{"formula": "SrAl2GeO6", "sg": "C2/c", "case": "Mg on Al's site, in the growth that favours it most", "xc": "r2SCAN with HSE06 band edges", "E_form (E_F at midgap) [eV]": 1.19}
{"formula": "(100)-oriented ordered GeSe0.75S0.25 surface", "sg": "No. 31", "case": "Ge2Se2 termination above Ge2SeS, from the bulk band edges", "xc": "r2SCAN meta-GGA", "electron affinity χ [eV]": 3.7}